First-principles data

Task: estimate the AM05 result for vanadium pentoxide (V2O5) (I4/mmm, #139) (on the lattice of Ta2O5).
Answer: density of states within about 0.2 eV of the Fermi level 0.401 states/eV per atom

Task: estimate the r²SCAN result for WReTe4 (P-6m2, #187) (at 1.5 GPa).
Answer: density of states within about 0.2 eV of the Fermi level 0.491 states/eV per atom

Task: estimate the LDA result for Fe4Co (Fmmm, #69).
Answer: density of states within about 0.2 eV of the Fermi level 1.101 states/eV per atom, spin polarisation near the Fermi level 3.04 % and largest spin moment on one atom 2.338 μB

Task: estimate the LDA result for Ge2ScGaTe5 (P3m1, #156).
Answer: density of states within about 0.2 eV of the Fermi level 0.332 states/eV per atom